First-principles data

Crystal & Functional & Distance to the nearest Pd atom (at the easiest hop's saddle) [Å] & Height above the clean surface's outermost atom (at the easiest hop's saddle) [Å] & Bader charge (at the easiest hop's saddle) [e] & Magnitude of its Hirshfeld spin moment (at the easiest hop's saddle) [μB] \\
\hline
a single Cl adatom on Pd(100) & PBEsol & 2.32 & 1.89 & -0.36 & 0.00 \\